Calculated properties

[optB88-vdW//rev-vdW-DF2] AlH2(EtCp) adsorbed on Al-terminated RuAl(100) (remark: the same calculation in rev-vdW-DF2 missed its lab check on binding energies): harmonic Gibbs free energy of adsorption at 10 Pa and 200 °C = -1.18 eV, harmonic Gibbs free energy of adsorption at 10 Pa and 300 °C = -0.88 eV, harmonic Gibbs free energy of adsorption at 10 Pa and 400 °C = -0.58 eV
[optB88-vdW//rev-vdW-DF2] SiI4 adsorbed on Si-terminated Mo5Si3(110) (remark: the same calculation in rev-vdW-DF2 missed its lab check on binding energies): harmonic Gibbs free energy of adsorption at 10 Pa and 200 °C = -1.31 eV, harmonic Gibbs free energy of adsorption at 10 Pa and 300 °C = -1.04 eV, harmonic Gibbs free energy of adsorption at 10 Pa and 400 °C = -0.77 eV
[optB88-vdW//rev-vdW-DF2] CH3CHCHC(CH3)O* on Co/Si-terminated CoSi(100) (remark: the same calculation in rev-vdW-DF2 missed its lab check on binding energies): harmonic Gibbs free energy of adsorption at 10 Pa and 200 °C = -0.71 eV, harmonic Gibbs free energy of adsorption at 10 Pa and 300 °C = -0.40 eV, harmonic Gibbs free energy of adsorption at 10 Pa and 400 °C = -0.10 eV
[rev-vdW-DF2] Mo(CH2CHCH2)Cp(CO)2 adsorbed on Mo(321) (remark: this method missed its lab check on binding energies; some starts fell apart, so it may be short-lived): harmonic Gibbs free energy of adsorption at 10 Pa and 200 °C = -4.30 eV, harmonic Gibbs free energy of adsorption at 10 Pa and 300 °C = -3.95 eV, harmonic Gibbs free energy of adsorption at 10 Pa and 400 °C = -3.61 eV
[r2SCAN+rVV10//rev-vdW-DF2] TiBr4 adsorbed on Si-terminated C49-TiSi2(021) (axes a < c < b) (remark: the same calculation in rev-vdW-DF2 missed its lab check on binding energies; some starts fell apart, so it may be short-lived): harmonic Gibbs free energy of adsorption at 10 Pa and 200 °C = 0.74 eV, harmonic Gibbs free energy of adsorption at 10 Pa and 300 °C = 0.99 eV, harmonic Gibbs free energy of adsorption at 10 Pa and 400 °C = 1.24 eV
[r2SCAN+rVV10//rev-vdW-DF2] c-CH(SiCl3)CHCHCHCH adsorbed on TiSi(210) with Si termination (cell axes b < c < a) (remark: the same calculation in rev-vdW-DF2 missed its lab check on binding energies): harmonic Gibbs free energy of adsorption at 10 Pa and 200 °C = 0.32 eV, harmonic Gibbs free energy of adsorption at 10 Pa and 300 °C = 0.59 eV, harmonic Gibbs free energy of adsorption at 10 Pa and 400 °C = 0.85 eV
[rev-vdW-DF2] SiCl4 adsorbed on Ni/Si-terminated NiSi(010) (axes b < a < c) (remark: this method missed its lab check on binding energies): harmonic Gibbs free energy of adsorption at 10 Pa and 200 °C = 0.78 eV, harmonic Gibbs free energy of adsorption at 10 Pa and 300 °C = 1.01 eV, harmonic Gibbs free energy of adsorption at 10 Pa and 400 °C = 1.23 eV
[optB88-vdW//rev-vdW-DF2] H2O on Si-terminated NbSi2(10-12) (remark: the same calculation in rev-vdW-DF2 missed its lab check on binding energies): harmonic Gibbs free energy of adsorption at 10 Pa and 200 °C = 0.59 eV, harmonic Gibbs free energy of adsorption at 10 Pa and 300 °C = 0.80 eV, harmonic Gibbs free energy of adsorption at 10 Pa and 400 °C = 1.00 eV
[optB88-vdW//rev-vdW-DF2] NH3 adsorbed on Si-terminated hexagonal MoSi2(10-11) (remark: the same calculation in rev-vdW-DF2 missed its lab check on binding energies): harmonic Gibbs free energy of adsorption at 10 Pa and 200 °C = 0.29 eV, harmonic Gibbs free energy of adsorption at 10 Pa and 300 °C = 0.52 eV, harmonic Gibbs free energy of adsorption at 10 Pa and 400 °C = 0.75 eV
[optB88-vdW//rev-vdW-DF2] CH2CHCHCH2* on N/Ti-terminated TiN(100) (remark: the same calculation in rev-vdW-DF2 missed its lab check on binding energies): harmonic Gibbs free energy of adsorption at 10 Pa and 200 °C = 0.08 eV, harmonic Gibbs free energy of adsorption at 10 Pa and 300 °C = 0.36 eV, harmonic Gibbs free energy of adsorption at 10 Pa and 400 °C = 0.63 eV
[RPBE//rev-vdW-DF2] ZnCl2_ads on cobalt (0001) (remark: the same calculation in rev-vdW-DF2 missed its lab check on binding energies; some starts fell apart, so it may be short-lived): harmonic Gibbs free energy of adsorption at 10 Pa and 200 °C = 0.60 eV, harmonic Gibbs free energy of adsorption at 10 Pa and 300 °C = 0.82 eV, harmonic Gibbs free energy of adsorption at 10 Pa and 400 °C = 1.04 eV
[rev-vdW-DF2] 1,3-cyclohexadiene on the Cu(111) surface, chd: 1,3-cyclohexadiene (remark: this method missed its lab check on binding energies): harmonic Gibbs free energy of adsorption at 10 Pa and 200 °C = 0.52 eV, harmonic Gibbs free energy of adsorption at 10 Pa and 300 °C = 0.76 eV, harmonic Gibbs free energy of adsorption at 10 Pa and 400 °C = 1.00 eV
[optB88-vdW//rev-vdW-DF2] Ru(cod)(CO)3 adsorbed on Ru(0001), cod: 1,5-cyclooctadiene (remark: the same calculation in rev-vdW-DF2 missed its lab check on binding energies; a ligand is bound by another atom than usual): harmonic Gibbs free energy of adsorption at 10 Pa and 200 °C = -2.35 eV, harmonic Gibbs free energy of adsorption at 10 Pa and 300 °C = -2.01 eV, harmonic Gibbs free energy of adsorption at 10 Pa and 400 °C = -1.67 eV
[r2SCAN+rVV10//rev-vdW-DF2] AlF3_ads on rhodium (111) (remark: the same calculation in rev-vdW-DF2 missed its lab check on binding energies; the slab's lower magnetic state isn't used): harmonic Gibbs free energy of adsorption at 10 Pa and 200 °C = -0.50 eV, harmonic Gibbs free energy of adsorption at 10 Pa and 300 °C = -0.26 eV, harmonic Gibbs free energy of adsorption at 10 Pa and 400 °C = -0.03 eV
[optB88-vdW//rev-vdW-DF2] Al(CH2CHCH2)(C2H5)2* on Al/Ir-terminated IrAl(110) (remark: the same calculation in rev-vdW-DF2 missed its lab check on binding energies): harmonic Gibbs free energy of adsorption at 10 Pa and 200 °C = -1.17 eV, harmonic Gibbs free energy of adsorption at 10 Pa and 300 °C = -0.84 eV, harmonic Gibbs free energy of adsorption at 10 Pa and 400 °C = -0.51 eV
[rev-vdW-DF2] adsorbed CH2NH species on the N-terminated (10-11) facet of ε-phase TaN (remark: this method missed its lab check on binding energies): harmonic Gibbs free energy of adsorption at 10 Pa and 200 °C = -1.98 eV, harmonic Gibbs free energy of adsorption at 10 Pa and 300 °C = -1.71 eV, harmonic Gibbs free energy of adsorption at 10 Pa and 400 °C = -1.44 eV